Calculated properties

According to the Bethe-Salpeter equation (on r²SCAN's bands), GaBrCl (C2/m) has a BSE-calculated electron–hole binding energy of the lowest-lying spin-singlet exciton of 0.793 eV, an energy separation from S_1 to the first bright excitonic state of 0.000 meV, a total oscillator strength density of the lowest-lying bright exciton of 3.42 per nm³, a first bright exciton's oscillator strength in its most strongly absorbed polarisation of 10.3 per nm³ and an exciton singlet–triplet splitting of 450.8 meV.
According to the Bethe-Salpeter equation (on r²SCAN's bands), Li2B5N5(BH4)2 (P1) has a BSE-calculated electron–hole binding energy of the lowest-lying spin-singlet exciton of 1.113 eV, an energy separation from S_1 to the first bright excitonic state of 0.000 meV, an energy difference ΔE between the first non-dark singlet state and the lowest singlet state of 0.000 meV, a total oscillator strength density of the lowest-lying bright exciton of 5.51 per nm³, a first bright exciton's oscillator strength in its most strongly absorbed polarisation of 16.5 per nm³ and an exciton singlet–triplet splitting of 104.7 meV.
According to the Bethe-Salpeter equation (on r²SCAN's bands), fergusonite LuNbO4 (C2/c) (gap: HSE06) has a BSE-calculated electron–hole binding energy of the lowest-lying spin-singlet exciton of 1.014 eV, an energy separation from S_1 to the first bright excitonic state of 485 meV, a total oscillator strength density of the lowest-lying bright exciton of 0.25 per nm³, a first bright exciton's oscillator strength in its most strongly absorbed polarisation of 0.8 per nm³ and an exciton singlet–triplet splitting of 140.4 meV.
According to the Bethe-Salpeter equation (on r²SCAN's bands), RbK2BN2 (I4/mmm) has a BSE-calculated electron–hole binding energy of the lowest-lying spin-singlet exciton of 0.608 eV, an energy difference ΔE between the first non-dark singlet state and the lowest singlet state of 543 meV and an exciton singlet–triplet splitting of 90.8 meV.
At the the Bethe-Salpeter equation (on r²SCAN's bands) level, ZrNbO2Cl4 (P-1) shows a BSE-calculated electron–hole binding energy of the lowest-lying spin-singlet exciton of 0.995 eV, an E(first bright exciton) − E(S_1) of 538 meV, a total oscillator strength density of the lowest-lying bright exciton of 0.89 per nm³, a first bright exciton's oscillator strength in its most strongly absorbed polarisation of 2.7 per nm³ and an exciton singlet–triplet splitting of 392.0 meV.
At the the Bethe-Salpeter equation (on r²SCAN's bands) level, YSbI6 (P312) shows a BSE-calculated electron–hole binding energy of the lowest-lying spin-singlet exciton of 0.385 eV, an energy separation from S_1 to the first bright excitonic state of 0.000 meV, a total oscillator strength density of the lowest-lying bright exciton of 3.86 per nm³, a first bright exciton's oscillator strength in its most strongly absorbed polarisation of 5.8 per nm³ and an exciton singlet–triplet splitting of 439.2 meV.
According to the Bethe-Salpeter equation (on r²SCAN's bands), NaSr4B3N6 (Im-3m) (gap: G0W0) has a BSE-calculated electron–hole binding energy of the lowest-lying spin-singlet exciton of 0.632 eV and an exciton singlet–triplet splitting of 131.8 meV.
At the the Bethe-Salpeter equation (on r²SCAN's bands) level, Cs2KAsCl6 (Fm-3m) shows a BSE-calculated electron–hole binding energy of the lowest-lying spin-singlet exciton of 1.002 eV, an energy separation from S_1 to the first bright excitonic state of 0.000 meV, a total oscillator strength density of the lowest-lying bright exciton of 2.24 per nm³, a first bright exciton's oscillator strength in its most strongly absorbed polarisation of 2.2 per nm³ and an exciton singlet–triplet splitting of 1104.9 meV.